Ta(110) with 0.8 Cl per nm² on its terrace, etch step *TaCl + *Cl → TaCl2(g) (the Ta is an adatom, and takes Cl from the terrace), 1.23 nm² cell | r2SCAN+rVV10 (remark: not checked against measurements; a higher saddle may lie on the way; the open-shell product is less sure) | effective barrier including desorption, defined as the largest rise from any state to a later state: 6.05 eV